Calculated properties

- La2Fe4AsPN2 in Amm2: MACE-MPA-0 (machine-learned potential) (remark: doubtful: the cell and its end members may not have kept one structure) energy of mixing from LaFe2PN and LaFe2AsN in the Cmcm structure -0.445 meV/atom